| Formula | Space group | System | Functional | Remark | Result |
|---|---|---|---|---|---|
| orthorhombic iridium monosilicide | Pnma | Zn at the Ir position (Zn_Ir), chemical potentials bounded by the elemental phases or spontaneous vacancy formation, competing compounds not considered | PBEsol on r2SCAN geometries | not checked against measurements | solution energy of Zn under Ir-rich conditions, relative to bulk Zn 1.02 eV; solution energy of Zn under Si-rich conditions, relative to bulk Zn -0.43 eV |
| MoP | P-6m2 | Os on Mo's site, rich limits set by the pure elements or spontaneous vacancies, ignoring other compounds | optB86b-vdW on r2SCAN geometries | not checked against measurements | solution energy of Os under Mo-rich conditions, relative to bulk Os 1.55 eV; solution energy of Os under P-rich conditions, relative to bulk Os 0.18 eV |
| Mo | Im-3m | K on Mo's site | optB86b-vdW on r2SCAN geometries | not checked against measurements | dissolution energy of K, referenced to bulk K 5.98 eV |
| cubic titanium nitride | Fm3̄m | Bi at the Ti position (Bi_Ti), chemical potentials bounded by the elemental phases or spontaneous vacancy formation, competing compounds not considered | r2SCAN | not checked against measurements | solution energy of Bi under Ti-rich conditions, relative to bulk Bi 9.05 eV; solution energy of Bi under N-rich conditions, relative to bulk Bi 6.84 eV |